We ran DFT (r2SCAN) on Cu on the Al site at the Σ5 (210)[001] symmetric tilt grain boundary of L1_2 Al<sub>3</sub>Sc (0.89 solute atoms per nm²) (remark: not checked against measurements) and found that its E<sub>seg</sub> (best site, relative to the matching site in bulk Al<sub>3</sub>Sc, negative if bound) is -0.63 eV.